First-principles data

Formula; Space group; System; Method; Remark; Activation energy of diffusion with equilibrium vacancies (Ru-rich) [eV]; Activation energy of diffusion with equilibrium vacancies (Ti-rich) [eV]
RuTi; Pm3̄m; vacancy-mediated migration of Ag, substitutional on the Ti site, paired with a Ti vacancy, chemical potentials limited by the elemental phases or spontaneous vacancy formation, competing compounds neglected; DFT (r2SCAN); "this method missed its lab check; may not be converged with the cell's size; an upper bound; diffusion in real samples may be far faster"; 5.02; 6.72